Computed values

B2 FeCo (Pm3̄m) by PBEsol => max. atomic spin moment m_s 2.762 Bohr magnetons; vs lab value: ordered moment 2.9 μB (for Fe)
Ta2Nb2AsP3 (Pmm2), Si substituting for P (next to 6 Nb), 16.7% Si by r2SCAN (remark: doubtful) => N(E) within ~0.4 eV of E_F 0.303 states/eV per atom
GaP(110) surface, 5.8 Å thick film by PBE0@PBE => EA 4.51 eV; vs lab value: electron affinity 3.45 eV (single crystal, (110) face, cleaved surface, approximate preliminary value, photoemission)
4H-Ag(101̄0) surface, 7.6 Å thick film by PBE => workfunction 4.47 eV; vs lab value: Ag (Fm-3m): work function 4.74 eV
AlScCS (Pmm2), neutral S vacancy, relative to the pure elements, supercell of 32 atoms by PBEsol (remark: doubtful: it includes the strain energy of another functional's geometry) => energy of formation 4.17 eV
ordered Sr₀.₅Ca₀.₅S₀.₅Te₀.₅(112̄0) surface (R3m), 11.0 Å thick film by PBE => average nearest-neighbor distance 2.920 Å, geometric slab thickness excluding atomic radii 9.360 Å, minimum interatomic distance 2.779 Å
MoTiC(100) surface (I4̄m2), 8.5 Å thick film by r2SCAN => average nearest-neighbor distance 2.041 Å, geometric slab thickness excluding atomic radii 6.640 Å, minimum interatomic distance 1.986 Å
ZnSiN₂ (R3m), B dopant on a Si site, 1/7 substitution by rev-vdW-DF2 => calculated width of the largest electronic gap close to E_F 1.224 eV, calculated occupied-unoccupied gap 0.000 eV